Relaxed structures from a DFT study of the aqueous equilibrium [Ni(H2O)6]²⁺ + C6H18N4 ⇌ [Ni(C6H18N4)(H2O)2]²⁺ + 4 H2O; ligand, in any protonation state: triethylenetetramine

They can include metastable forms and fragments. Learned potentials proposed many of the starting structures.

A dissolved species (6 C, 22 H, 4 N, 1 Ni and 2 O atoms, charge +2, triplet), relaxed in B3LYP-D4 in a continuum of water:
35
pbc="F F F"
Ni -0.561 0.24 -0.602
N -2.076 0.577 0.827
C -1.466 1.07 2.08
C -0.237 1.913 1.757
N 0.666 1.218 0.813
C 1.58 0.211 1.397
C 0.954 -1.185 1.464
N 0.221 -1.54 0.228
C 1.009 -2.199 -0.836
C 1.805 -1.184 -1.651
N 0.918 -0.08 -2.075
H -2.662 -0.238 1.015
H -2.695 1.289 0.433
H -2.175 1.67 2.672
H -1.191 0.2 2.691
H -0.553 2.848 1.27
H 0.292 2.179 2.688
H 1.234 1.925 0.346
H 1.897 0.511 2.41
H 2.48 0.192 0.769
H 0.234 -1.237 2.29
H 1.746 -1.923 1.676
H -0.544 -2.164 0.483
H 1.689 -2.959 -0.415
H 0.293 -2.714 -1.494
H 2.269 -1.69 -2.512
H 2.618 -0.757 -1.05
H 1.464 0.758 -2.283
H 0.439 -0.326 -2.945
O -1.985 -0.749 -1.916
O -1.162 2.105 -1.55
H -2.824 -0.995 -1.496
H -1.655 -1.573 -2.311
H -1.615 1.94 -2.392
H -0.407 2.67 -1.782

A dissolved species (6 C, 20 H, 4 N, 1 Ni and 1 O atoms, charge +2, triplet), relaxed in B3LYP-D4 in a continuum of water:
32
pbc="F F F"
Ni -0.374 0.084 0.708
N 1.577 -0.328 1.194
C 2.449 0.556 0.385
C 1.773 1.911 0.196
N 0.405 1.724 -0.34
C 0.341 1.422 -1.795
C -0.772 0.42 -2.081
N -0.59 -0.737 -1.186
C -1.691 -1.714 -1.11
C -1.54 -2.507 0.183
N -1.484 -1.562 1.325
H 1.836 -1.308 1.06
H 1.699 -0.133 2.192
H 3.435 0.692 0.855
H 2.609 0.068 -0.586
H 2.384 2.549 -0.465
H 1.679 2.422 1.166
H -0.144 2.564 -0.149
H 1.303 0.99 -2.103
H 0.191 2.343 -2.379
H -0.76 0.127 -3.144
H -1.757 0.863 -1.863
H 0.275 -1.224 -1.437
H -2.641 -1.156 -1.1
H -1.703 -2.388 -1.982
H -2.364 -3.229 0.291
H -0.595 -3.071 0.167
H -1.107 -2.023 2.156
H -2.43 -1.261 1.577
O -0.838 1.235 2.408
H -0.193 1.929 2.624
H -0.973 0.743 3.234

A dissolved species (6 C, 24 H, 4 N, 1 Ni and 3 O atoms, charge +2, triplet), relaxed in B3LYP-D4 in a continuum of water:
38
pbc="F F F"
Ni -0.5 -0.002 0.429
N -0.024 3.337 -0.989
C 1.363 2.905 -1.231
C 1.48 1.458 -1.69
N 1.34 0.445 -0.62
C 1.841 -0.868 -1.1
C 1.478 -1.993 -0.141
N 0.021 -1.973 0.035
C -0.568 -2.82 1.082
C -2.013 -2.376 1.284
N -2.054 -0.919 1.548
H -0.571 3.25 -1.85
H -0.039 4.33 -0.746
H 1.841 3.531 -2.004
H 1.939 3.05 -0.302
H 0.732 1.243 -2.471
H 2.473 1.343 -2.159
H 1.939 0.735 0.158
H 2.931 -0.834 -1.261
H 1.371 -1.063 -2.077
H 1.95 -1.84 0.841
H 1.836 -2.957 -0.54
H -0.418 -2.208 -0.86
H 0.012 -2.682 2.007
H -0.527 -3.891 0.818
H -2.482 -2.955 2.095
H -2.585 -2.566 0.363
H -2.987 -0.549 1.359
H -1.871 -0.734 2.537
O -1.635 0.091 -1.39
O 0.729 0.108 2.227
O -1.055 1.932 0.942
H -1.82 1.005 -1.659
H 0.689 -0.648 2.833
H -2.018 2.041 0.947
H 0.405 0.864 2.744
H -2.505 -0.334 -1.332
H -0.698 2.544 0.175

A dissolved species (6 C, 22 H, 4 N, 1 Ni and 2 O atoms, charge +2, triplet), relaxed in B3LYP-D4 in a continuum of water:
35
pbc="F F F"
Ni 0.619 0.394 0.389
N 0.235 -0.766 2.111
C -1.215 -1.041 2.209
C -1.999 0.135 1.634
N -1.489 0.526 0.302
C -1.953 -0.287 -0.844
C -1.047 -1.492 -1.116
N 0.391 -1.151 -1.037
C 1.022 -0.676 -2.288
C 0.744 0.804 -2.528
N 1.05 1.574 -1.304
H 0.548 -0.237 2.929
H 0.766 -1.639 2.124
H -1.428 -1.96 1.649
H -1.529 -1.215 3.25
H -3.073 -0.115 1.59
H -1.882 1.009 2.292
H -1.761 1.495 0.134
H -2.984 -0.644 -0.68
H -1.975 0.373 -1.72
H -1.297 -1.911 -2.105
H -1.232 -2.279 -0.374
H 0.894 -1.983 -0.73
H 2.106 -0.832 -2.181
H 0.68 -1.268 -3.154
H -0.313 0.965 -2.777
H 1.337 1.152 -3.389
H 2.049 1.788 -1.264
H 0.565 2.472 -1.317
O 2.761 0.055 0.591
O 0.798 2.165 1.641
H 2.976 -0.864 0.818
H 3.141 0.583 1.311
H 1.386 2.853 1.289
H 1.108 2.016 2.549

A dissolved species (6 C, 24 H, 4 N, 1 Ni and 3 O atoms, charge +2, triplet), relaxed in B3LYP-D4 in a continuum of water:
38
pbc="F F F"
Ni -0.835 -0.603 -0.07
N 0.642 0.83 -3.101
C 0.759 2.058 -2.297
C 1.174 1.804 -0.854
N 0.098 1.34 0.055
C 0.541 1.51 1.463
C -0.33 0.732 2.436
N -0.521 -0.663 1.994
C 0.588 -1.611 2.25
C 1.621 -1.611 1.123
N 0.939 -1.694 -0.186
H 0.436 1.071 -4.073
H -0.503 -0.077 -2.567
H 1.506 2.743 -2.733
H -0.21 2.584 -2.321
H 1.995 1.069 -0.818
H 1.578 2.752 -0.461
H -0.708 1.954 -0.09
H 0.543 2.578 1.74
H 1.581 1.166 1.527
H 0.12 0.775 3.443
H -1.328 1.19 2.498
H -1.359 -1.028 2.446
H 0.138 -2.611 2.327
H 1.083 -1.39 3.211
H 2.217 -0.691 1.134
H 2.318 -2.451 1.274
H 1.558 -1.373 -0.932
H 0.706 -2.666 -0.405
O -1.947 -2.48 0.07
O -1.276 -0.6 -2.099
O -2.789 0.306 0.172
H 1.537 0.334 -3.115
H -2.9 -2.317 -0.02
H -1.738 -3.117 -0.632
H -1.256 -1.497 -2.464
H -2.857 1.075 0.76
H -3.122 0.612 -0.687

A dissolved species (6 C, 24 H, 4 N, 1 Ni and 3 O atoms, charge +2, triplet), relaxed in B3LYP-D4 in a continuum of water:
38
pbc="F F F"
Ni 0.601 -0.132 0.798
N -1.239 0.74 1.258
C -2.3 -0.256 1.002
C -1.803 -1.654 1.368
N -0.456 -1.931 0.819
C -0.384 -2.477 -0.55
C -0.581 -1.388 -1.594
N 0.275 -0.203 -1.334
C -0.209 0.938 -2.145
C 0.76 2.105 -2.289
N 0.802 2.983 -1.108
H -1.239 1.016 2.244
H -1.413 1.594 0.724
H -2.566 -0.198 -0.061
H -3.213 -0.035 1.577
H -2.531 -2.411 1.032
H -1.72 -1.731 2.463
H 0.013 -2.584 1.446
H -1.136 -3.27 -0.705
H 0.611 -2.931 -0.663
H -1.625 -1.05 -1.597
H -0.379 -1.798 -2.598
H 1.221 -0.43 -1.655
H -1.162 1.287 -1.714
H -0.434 0.575 -3.162
H 1.777 1.725 -2.478
H 0.456 2.668 -3.188
H 1.404 3.788 -1.297
H -0.129 3.363 -0.92
O 2.474 -1.156 0.424
O 1.064 -0.417 2.919
O 1.74 1.602 0.876
H 1.371 2.227 0.125
H 0.54 0.111 3.543
H 3.222 -0.58 0.649
H 1.596 2.071 1.712
H 1.987 -0.2 3.126
H 2.606 -1.959 0.953

A dissolved species (6 C, 18 H, 4 N and 1 Ni atoms, charge +2, singlet), relaxed in B3LYP-D4 in a continuum of water:
29
pbc="F F F"
Ni 0.217 0.242 0.46
N 2.054 0.344 1.069
C 2.905 -0.558 0.236
C 2.267 -0.669 -1.142
N 0.837 -0.958 -0.892
C -0.119 -0.946 -2.03
C -1.507 -0.887 -1.403
N -1.468 0.244 -0.442
C -2.536 0.37 0.575
C -2.08 1.489 1.502
N -0.66 1.224 1.883
H 2.343 1.32 0.938
H 2.187 0.145 2.065
H 2.917 -1.544 0.722
H 3.938 -0.187 0.177
H 2.332 0.283 -1.691
H 2.739 -1.459 -1.746
H 0.773 -1.881 -0.442
H 0.011 -1.831 -2.67
H 0.076 -0.045 -2.629
H -1.718 -1.808 -0.839
H -2.296 -0.745 -2.156
H -1.446 1.116 -0.988
H -3.509 0.597 0.113
H -2.612 -0.587 1.111
H -2.722 1.568 2.391
H -2.107 2.45 0.968
H -0.193 2.094 2.154
H -0.625 0.618 2.71

A dissolved species (6 C, 20 H, 4 N, 1 Ni and 1 O atoms, charge +2, singlet), relaxed in B3LYP-D4 in a continuum of water:
32
pbc="F F F"
Ni 0.036 -0.772 -0.2
N -2.046 -0.213 2.465
C -1.251 1.042 2.32
C 0.244 0.759 2.412
N 0.88 0.448 1.104
C 1.301 1.678 0.373
C 1.727 1.269 -1.023
N 0.614 0.458 -1.558
C 0.851 -0.292 -2.813
C -0.333 -1.23 -2.961
N -0.506 -1.928 -1.657
H -3.015 -0.084 2.155
H -1.577 -1.01 1.897
H -1.512 1.495 1.355
H -1.559 1.732 3.115
H 0.43 -0.082 3.094
H 0.749 1.638 2.84
H 1.736 -0.078 1.317
H 2.108 2.192 0.918
H 0.436 2.355 0.32
H 1.93 2.144 -1.659
H 2.628 0.639 -0.993
H -0.189 1.082 -1.707
H 1.789 -0.856 -2.7
H 0.95 0.389 -3.673
H -1.25 -0.654 -3.157
H -0.19 -1.946 -3.783
H 0.107 -2.75 -1.615
H -1.461 -2.283 -1.559
O -0.561 -1.919 1.143
H -2.078 -0.514 3.446
H -0.991 -2.709 0.784

A dissolved species (6 C, 18 H, 4 N and 1 Ni atoms, charge +2, singlet), relaxed in B3LYP-D4 in a continuum of water:
29
pbc="F F F"
Ni 0.469 -0.429 0.004
N 0.413 -1.875 1.292
C -0.001 -1.333 2.62
C -0.811 -0.068 2.378
N -0.001 0.755 1.446
C -0.612 2.009 0.906
C -0.969 1.789 -0.558
N 0.166 1.053 -1.172
C -0.038 0.533 -2.548
C 0.968 -0.589 -2.737
N 0.835 -1.499 -1.563
H 1.288 -2.4 1.371
H -0.286 -2.544 0.951
H -0.571 -2.078 3.192
H 0.912 -1.088 3.181
H -1.007 0.474 3.316
H -1.772 -0.295 1.894
H 0.868 1.006 1.929
H -1.494 2.296 1.496
H 0.138 2.807 1
H -1.862 1.156 -0.655
H -1.157 2.741 -1.079
H 1 1.653 -1.166
H 0.085 1.329 -3.297
H -1.065 0.145 -2.612
H 1.992 -0.188 -2.735
H 0.806 -1.128 -3.681
H 1.663 -2.095 -1.469
H 0.043 -2.137 -1.703

A dissolved species with 12 outer waters (6 C, 46 H, 4 N, 1 Ni and 14 O atoms, charge +2, triplet), relaxed in B3LYP-D4 in a continuum of water:
71
pbc="F F F"
Ni 0.508 0.224 0.726
N -1.017 0.75 2.089
C -0.409 1.469 3.226
C 0.768 2.311 2.739
N 1.692 1.527 1.895
C 2.702 0.708 2.592
C 2.162 -0.667 3.001
N 1.338 -1.301 1.949
C 2.046 -2.213 1.032
C 2.869 -1.434 0.011
N 2.034 -0.383 -0.606
H -1.543 -0.061 2.418
H -1.689 1.348 1.606
H -1.137 2.122 3.734
H -0.075 0.725 3.96
H 0.389 3.137 2.118
H 1.294 2.753 3.603
H 2.177 2.169 1.267
H 3.081 1.226 3.49
H 3.549 0.593 1.903
H 1.53 -0.569 3.892
H 3.011 -1.315 3.279
H 0.594 -1.821 2.422
H 2.7 -2.911 1.585
H 1.28 -2.809 0.513
H 3.274 -2.127 -0.743
H 3.727 -0.954 0.5
H 2.614 0.388 -0.936
H 1.559 -0.755 -1.429
O -0.891 -1.036 -0.314
O -0.015 1.883 -0.566
H -1.706 -0.506 -0.523
H -0.545 -1.383 -1.171
H -0.264 1.632 -1.489
H 0.823 2.398 -0.678
O -4.077 -0.767 -2.912
H -4.77 -0.227 -3.32
H -3.831 -0.294 -2.076
O 0.203 -1.915 -2.698
H 0.161 -2.882 -2.74
H -0.5 -1.589 -3.316
O -0.607 1.524 -3.196
H -1.132 2.277 -3.504
H -1.021 0.724 -3.608
O -3.194 0.347 -0.606
H -3.039 1.307 -0.444
H -3.641 -0.008 0.201
O -4.267 -0.938 1.564
H -4.183 -0.48 2.414
H -3.567 -1.635 1.576
O -2.181 -2.731 1.366
H -2.358 -3.597 0.971
H -1.644 -2.226 0.702
O 2.605 -1.035 -3.894
H 1.781 -1.406 -3.504
H 3.32 -1.417 -3.362
O 2.442 2.943 -1.031
H 2.555 3.893 -1.186
H 2.463 2.525 -1.93
O -1.717 -0.748 -4.191
H -1.816 -0.867 -5.148
H -2.633 -0.786 -3.8
O 2.166 1.709 -3.46
H 2.429 0.767 -3.574
H 1.183 1.674 -3.442
O -2.487 2.997 -0.213
H -1.53 2.755 -0.242
H -2.635 3.359 0.673
O -0.872 -2.432 3.754
H -0.662 -3.292 4.147
H -1.375 -2.643 2.933

A dissolved species with 12 outer waters (6 C, 42 H, 4 N, 1 Ni and 12 O atoms, charge +2, singlet), relaxed in B3LYP-D4 in a continuum of water:
65
pbc="F F F"
Ni -1.701 0.141 -0.288
N -0.865 1.423 0.886
C -1.655 2.685 0.892
C -2.345 2.819 -0.461
N -2.973 1.502 -0.715
C -3.554 1.213 -2.05
C -3.765 -0.297 -2.093
N -2.475 -0.903 -1.685
C -2.445 -2.319 -1.263
C -1.039 -2.554 -0.724
N -0.683 -1.427 0.185
H 0.065 1.589 0.468
H -0.716 1.068 1.836
H -2.409 2.61 1.688
H -1.016 3.555 1.104
H -3.09 3.629 -0.462
H -1.615 3.008 -1.261
H -3.714 1.366 -0.015
H -4.492 1.767 -2.208
H -2.827 1.526 -2.813
H -4.07 -0.64 -3.094
H -4.537 -0.6 -1.37
H -1.802 -0.78 -2.464
H -3.202 -2.464 -0.478
H -2.675 -2.996 -2.101
H -0.318 -2.552 -1.552
H -0.961 -3.521 -0.206
H 0.338 -1.272 0.175
H -0.932 -1.658 1.151
O 0.275 2.091 -3.016
H 0.812 1.985 -2.187
H 0.876 2.5 -3.656
O 1.612 1.74 -0.694
H 2.292 2.394 -0.397
H 1.991 0.854 -0.532
O 1.923 -1.619 -2.882
H 1.842 -2.578 -2.998
H 1.068 -1.248 -3.216
O 3.164 2.705 2.825
H 2.522 3.217 3.339
H 2.745 1.817 2.697
O 3.299 -3.183 1.066
H 2.675 -3.925 1.103
H 3.348 -2.84 1.994
O 3.357 3.614 0.26
H 3.347 3.338 1.212
H 4.28 3.521 -0.022
O 2.103 0.215 2.43
H 2.044 -0.06 1.495
H 1.185 0.128 2.786
O 3.426 -1.943 3.502
H 2.946 -1.133 3.197
H 2.868 -2.319 4.2
O 2.213 -1.005 -0.227
H 2.632 -1.793 0.197
H 2.119 -1.238 -1.184
O -0.41 -0.427 -3.701
H -0.177 0.523 -3.517
H -0.603 -0.471 -4.649
O 0.211 -2.912 3.125
H 1.07 -2.905 2.672
H -0.357 -3.466 2.568
O -0.419 -0.241 3.409
H -0.295 -1.219 3.364
H -0.513 -0.033 4.351
